With r²SCAN, we obtain for the (01-12) Sc2Co3Ga surface (P-3m1) an E_vac − EF of 4.0 eV. Calculations on Ag3TaTe2Se2 (F-43m) with r2SCAN+rVV10 yield a cell volume per atom of 31 A^3/atom. With r2SCAN+rVV10, we obtain for Ba5Ag2As2S (C2/m) a total magnetic moment per atom of 0.0 μB/atom. Calculations on the (0001) Mn13Ge2I24 surface (P-3) with r2SCAN+U+rVV10 yield an IP of 5.5 eV. With r2SCAN+rVV10, we obtain for Mg2In2Se5 (Pm) a formation energy from the elements of -1.0 eV/atom. Calculations on the (001) Y5Ge4Se14 surface (C2/m) with r²SCAN yield an E_vac − EF of 6.5 eV. With HSE06, we obtain for LiInSe2 (P-4m2) a calculated band gap Eg of 2.2 eV. In experiments on LiInSe2 (orthorhombic, Pna21), the band gap is 2.86 eV (direct). With r²SCAN, we obtain for BaAl2HfO6 (C2) a volumetric mass density of 5.33 g/cm3, a formation energy ΔEcp relative to the most competing phases of 56 meV atom⁻¹ and a cohesive energy (E_coh) of 6.70 eV/atom.